DFT results

Q: What does HSE06+D3(BJ) give for CH3N3O2Se [P-1, triclinic]?
A: The calculated smallest direct gap is 5.051 eV.

Q: What does DFT-LDA give for Co3NiCu2 [P4mm] (-0.5% biaxial strain in the (001) plane)?
A: The net magnetic moment is 0.87 μB/atom.

Task: estimate the HSE06 hybrid DFT result for 87R-SiC (+2.4% (0001) biaxial strain).
Answer: lattice constant a 3.147 Å, lattice constant c 217.7 Å, density 3.102 g/cm³, mean distance to the nearest neighbour 1.891 Å, shortest distance from Si to its first shell of neighbours 1.888 Å and longest distance from Si to its first shell of neighbours 1.919 Å
As measured, unstrained SiC (84R, R3m) has a = 3.073, c = 211.12 Å. As measured, unstrained SiC (hexagonal, P63mc) has a density of 3.2 g/cm³ (300 K).

Task: estimate the r2SCAN meta-GGA result for La3TaS7 [Cmcm, orthorhombic] (+2% (001) biaxial strain).
Answer: volume 25.0 Å³/atom